Computed values

TiN(100) (clean surface), reaction MoCl5 → MoCl4* + Cl* at a full inhibitor layer of p-toluidine (bound by toluidine → C7H8N* + ½ H2; 5.6 per nm²), A = 1.78 nm², P = 10 Pa by transition-state theory on r2SCAN+rVV10 (remark: not checked against measurements; from a constrained structure, not a true saddle; the top may be a constrained point on the way into the layer; with estimated vibrations) → log10 of the fraction of impinging molecules that react at 400 °C -50.2